DFT results

missing N atom near the SiO₂-on-Si₃N₄ interface, 3.6 Å into the amorphous Si3N4 from interface 2, at a site bonded to 3 Si | HSE06 (remark: one site in one model; this method missed its lab check) | E(0/-1) − EV, with EV of amorphous Si₃N₄: 2.92 eV | depth of the (0/-1) defect level below the conduction band edge of amorphous Si₃N₄: 1.53 eV | E(0/-1) − EV, with EV of amorphous SiO₂: 5.25 eV | depth of the (0/-1) defect level below the conduction band edge of amorphous SiO₂: 2.22 eV